DFT results

Crystal & System & Method & Remark & Result \\
\hline
CH$_{3}$CH$_{2}$I* → CH$_{3}$CHI* + H* step on the (0001) facet of Ru precovered with 1.3 COD per nm² & 1.59 nm² cell, cod: 1,5-cyclooctadiene & harmonic transition-state theory on rev-vdW-DF2 & this method missed its lab check on clean surfaces' barriers; a lower path, on which other bonds change too, may exist; may be too fast, as any rise to the separated fragments isn't counted; a reactant or product has no intact minimum; further bonds break past the saddle & log10 of the forward rate constant in s⁻¹ (200 °C) 4.9; log10 of the forward rate constant in s⁻¹ (300 °C) 6.2; log10 of the forward rate constant in s⁻¹ (400 °C) 7.2 \\
reaction Rh(CH2CHCH2)(CO)2* → Rh(CO)2* + CH2CHCH2* on Si-terminated MnP-type RhSi(011) (axes b < a < c) precovered with 12.6 H per nm² & periodic surface cell of 1.58 square nanometres & harmonic transition-state theory on r2SCAN+rVV10//rev-vdW-DF2 & the same calculation in rev-vdW-DF2 missed its lab check on clean surfaces' barriers; the layer rearranges into a higher form than its reference, and a lower one may exist; the surface itself rearranges; only an estimate, as no saddle converged; may be too fast, as any rise to the separated fragments isn't counted & log10 of the forward rate constant in s⁻¹ (200 °C) 8.0; log10 of the forward rate constant in s⁻¹ (300 °C) 9.1; log10 of the forward rate constant in s⁻¹ (400 °C) 9.8 \\
Ta(CH$_{3}$O)$_{3}$(NH)* + H* → Ta(CH$_{3}$O)$_{2}$(NH)* + CH$_{3}$OH* on the N-terminated ε-TaN(10-11) surface & - & harmonic transition-state theory on rev-vdW-DF2 & this method missed its lab check on barriers; a lower path, on which other bonds change too, may exist; only an estimate, as no saddle converged & log10 of the forward rate constant in s⁻¹ (200 °C, per site at unit coverages) -9.6; log10 of the forward rate constant in s⁻¹ (300 °C, per site at unit coverages) -5.3; log10 of the forward rate constant in s⁻¹ (400 °C, per site at unit coverages) -2.3; log10 of the backward rate constant in s⁻¹ (300 °C, per site at unit coverages) 2.2 \\
the reaction Al(CH3)3* → Al(CH3)2* + CH3* on Al-terminated Al3Ti(110) precovered with 6.4 I per nm² & 1.4 nm² cell & harmonic transition-state theory on optB88-vdW//rev-vdW-DF2 & the same calculation in rev-vdW-DF2 missed its lab check on clean surfaces' barriers; the layer has a lower arrangement that the search missed; the layer rearranges into a higher form than its reference, and a lower one may exist & log10 of the forward rate constant in s⁻¹ (200 °C) -0.3; log10 of the forward rate constant in s⁻¹ (300 °C) 1.7; log10 of the forward rate constant in s⁻¹ (400 °C) 3.0; log10 of the reaction probability per collision from the gas (300 °C, if the layer doesn't block it) -10.0 \\
surface step CH$_{3}$NH* → CH$_{3}$* + NH* on aluminum/copper-terminated η2-CuAl(001), cell axes b < c < a & - & harmonic transition-state theory on RPBE//rev-vdW-DF2 & - & log10 of the forward rate constant in s⁻¹ (200 °C) -8.7; log10 of the forward rate constant in s⁻¹ (300 °C) -4.7; log10 of the forward rate constant in s⁻¹ (400 °C) -1.8; log10 of the backward rate constant in s⁻¹ (300 °C, per site at unit coverages) -7.6 \\
SiH$_{2}$I$_{2}$* dissociation into SiHI$_{2}$* and H* on the Si-terminated (112) surface of tetragonal MoSi$_{2}$ with 5.6 preadsorbed I atoms per nm² & periodic surface cell of 1.24 square nanometres & harmonic transition-state theory on RPBE//rev-vdW-DF2 & the surface itself rearranges; the barrier may be far too high, as the path may not begin at the reactant's lowest pose; the layer rearranges into a higher form than its reference, and a lower one may exist; the search may have missed a lower arrangement of the layer; the reactant is unbound in this method, so this means little & log10 of the forward rate constant in s⁻¹ (200 °C) -12.9; log10 of the forward rate constant in s⁻¹ (300 °C) -8.4; log10 of the forward rate constant in s⁻¹ (400 °C) -5.2 \\
the reaction Ir(cyclo[CCH2CH2CHCHCH2CH2CH])* → Ir* + cyclo[CCH2CH2CHCHCH2CH2CH]* on Ir(100) & - & harmonic transition-state theory on RPBE//rev-vdW-DF2 & a much lower path may exist; an earlier saddle may be higher; further bonds break past the saddle & log10 of the forward rate constant in s⁻¹ (200 °C) -3.3; log10 of the forward rate constant in s⁻¹ (300 °C) -0.5; log10 of the forward rate constant in s⁻¹ (400 °C) 1.6; log10 of the backward rate constant in s⁻¹ (300 °C, per site at unit coverages) 5.8 \\
reaction Ni(dmap)2* + H* → Ni(dmap)* + Hdmap* on Ni/Si-terminated NiSi(111) & Hdmap: 1-dimethylamino-2-propanol, dmap: 1-dimethylamino-2-propoxide & harmonic transition-state theory on rev-vdW-DF2 & this method missed its lab check on barriers; the saddle is only one stage's, and another may be higher; the barrier may be far too high, as the path may not begin at the reactant's lowest pose; DFT didn't follow the whole path & log10 of the forward rate constant in s⁻¹ (200 °C, per site at unit coverages) -21.0; log10 of the forward rate constant in s⁻¹ (300 °C, per site at unit coverages) -15.2; log10 of the forward rate constant in s⁻¹ (400 °C, per site at unit coverages) -11.1 \\
the reaction Ni(iPr-amd)2* → Ni(CH3CH(CH3)NC(CH3)NC(CH3)CH3)(iPr-amd)* + H* on Al-terminated Ni2Al3(10-11) & iPr-amd: N,N'-diisopropylacetamidinate & harmonic transition-state theory on RPBE//rev-vdW-DF2 & the barrier may be far too high, as the path may not begin at the reactant's lowest pose & log10 of the forward rate constant in s⁻¹ (200 °C) -1.4; log10 of the forward rate constant in s⁻¹ (300 °C) 1.2; log10 of the forward rate constant in s⁻¹ (400 °C) 3.0; log10 of the backward rate constant in s⁻¹ (300 °C, per site at unit coverages) -1.6; log10 of the reaction probability per collision from the gas (300 °C) -3.5 \\
reaction CoCp(CO)2* → Co(CO)2* + (Cp)* on Si-terminated CoSi2(111) precovered with 5.4 CH3 per nm² & periodic surface cell of 1.49 square nanometres & harmonic transition-state theory on optB88-vdW//rev-vdW-DF2 & the same calculation in rev-vdW-DF2 missed its lab check on clean surfaces' barriers; the surface itself rearranges; may be too fast, as any rise to the separated fragments isn't counted; DFT didn't follow the whole path & log10 of the forward rate constant in s⁻¹ (200 °C) 12.0; log10 of the forward rate constant in s⁻¹ (300 °C) 12.5; log10 of the forward rate constant in s⁻¹ (400 °C) 12.8; log10 of the reaction probability per collision from the gas (300 °C, if the layer doesn't block it) 0.0 \\
reaction Rh(CH2CHCHCH2)(Cp)* → Rh(CH2CHCHCH2)* + (Cp)* on Rh(211) precovered with 7.9 O per nm² & periodic surface cell of 1.78 square nanometres & harmonic transition-state theory on rev-vdW-DF2 & this method missed its lab check on clean surfaces' barriers; the layer rearranges into a higher form than its reference, and a lower one may exist; the saddle is mainly another motion than the bond's breaking; may be too fast, as any rise to the separated fragments isn't counted & log10 of the forward rate constant in s⁻¹ (200 °C) 7.9; log10 of the forward rate constant in s⁻¹ (300 °C) 8.8; log10 of the forward rate constant in s⁻¹ (400 °C) 9.4; log10 of the reaction probability per collision from the gas (300 °C, if the layer doesn't block it) 0.0 \\
conversion of adsorbed NH$_{3}$ and adsorbed fluorine into adsorbed NH$_{2}$ and adsorbed HF on Al/Ru-terminated RuAl(110) & - & harmonic transition-state theory on RPBE//rev-vdW-DF2 & - & log10 of the forward rate constant in s⁻¹ (200 °C, per site at unit coverages) -0.5; log10 of the forward rate constant in s⁻¹ (300 °C, per site at unit coverages) 1.6; log10 of the forward rate constant in s⁻¹ (400 °C, per site at unit coverages) 3.1; log10 of the backward rate constant in s⁻¹ (300 °C, per site at unit coverages) 9.0 \\
reaction Al(CH3CH(CH2)CH3)Cl2* → Al(CH3CH(CH2)CH3)Cl* + Cl* on Al-terminated D023-ZrAl3(110) & - & harmonic transition-state theory on optB88-vdW//rev-vdW-DF2 & the same calculation in rev-vdW-DF2 missed its lab check on barriers & log10 of the forward rate constant in s⁻¹ (200 °C) 11.5; log10 of the forward rate constant in s⁻¹ (300 °C) 11.7; log10 of the forward rate constant in s⁻¹ (400 °C) 11.9; log10 of the backward rate constant in s⁻¹ (300 °C, per site at unit coverages) 11.4; log10 of the reaction probability per collision from the gas (300 °C) 0.0 \\
the reaction SiI2CH3* → SiICH3* + I* on Si-terminated Mo5Si3(110) & - & harmonic transition-state theory on RPBE//rev-vdW-DF2 & - & log10 of the forward rate constant in s⁻¹ (200 °C) 10.0; log10 of the forward rate constant in s⁻¹ (300 °C) 10.4; log10 of the forward rate constant in s⁻¹ (400 °C) 10.8; log10 of the backward rate constant in s⁻¹ (300 °C, per site at unit coverages) 0.4 \\
reaction H2* + O* → OH* + H* on Si-terminated Mo3Si(110) precovered with 14.8 Si per nm² & periodic surface cell of 1.35 square nanometres & harmonic transition-state theory on r2SCAN+rVV10//rev-vdW-DF2 & the same calculation in rev-vdW-DF2 missed its lab check on clean surfaces' barriers; the surface itself rearranges; the layer has a lower arrangement that the search missed; the barrier may be too high, as the path starts above the reactants' lowest state; a lower path, on which other bonds change too, may exist & log10 of the forward rate constant in s⁻¹ (200 °C, per site at unit coverages) -12.0; log10 of the forward rate constant in s⁻¹ (300 °C, per site at unit coverages) -8.4; log10 of the forward rate constant in s⁻¹ (400 °C, per site at unit coverages) -5.8; log10 of the backward rate constant in s⁻¹ (300 °C, per site at unit coverages) 0.4 \\
reaction NiCp(NO)* → Ni(Cp)* + NO* on Ni-terminated δ-Ni2Si(100) (axes b < a < c) precovered with 5.7 CH3 per nm² & periodic surface cell of 1.05 square nanometres & harmonic transition-state theory on optB88-vdW//rev-vdW-DF2 & the same calculation in rev-vdW-DF2 missed its lab check on clean surfaces' barriers; the layer rearranges into a higher form than its reference, and a lower one may exist; DFT didn't follow the whole path; may be too fast, as any rise to the separated fragments isn't counted & log10 of the forward rate constant in s⁻¹ (200 °C) 5.2; log10 of the forward rate constant in s⁻¹ (300 °C) 6.6; log10 of the forward rate constant in s⁻¹ (400 °C) 7.7; log10 of the reaction probability per collision from the gas (300 °C, if the layer doesn't block it) 0.0 \\